At the B3LYP-D4/C-PCM with no outer waters level, aqueous [Ge(C2H5O2)(OH)3] (tetrahedral, singlet, ligand bound by 1 alcohol O, protonated at alcohol O; ligand, in any protonation state: ethylene glycol) shows a length of the O–H bond to the most positive H atom of 0.971 Å, a zero-point energy of 305.6 kJ/mol and a coordination number of the Ge center of 4. At the B3LYP-D4/C-PCM with no outer waters level, aqueous [Ga(C2H7NO)(H2O)4]³⁺ (octahedral, singlet, ligand bound by 1 alcohol OH and 1 amine N, protonated at coordinated alcohol O; ligand, in any protonation state: ethanolamine) shows a length of the O–H bond to the most positive H atom of 0.975 Å, a zero-point energy of 536.1 kJ/mol and a coordination number of the Ga center of 6.